First-principles data

According to r²SCAN+rVV10, a surface Mo atom (bonded to 10 Mo, and to 2 C of the adsorbate; level with the adsorbate-free surface's top heavy atom; one of 2 alike) beside intact adsorbed MgCp2 on clean (110) surface of molybdenum (adsorbed at an areal density of 0.89/nm²) (remark: partly dissociated, with a bond stretched by over 18%) has a shortest Mo–Mo bond of 2.65 angstrom, an upper end of the Mo–Mo bond-length range of 3.19 angstrom and a Mo–C bond length to the adsorbate of 2.30 angstrom.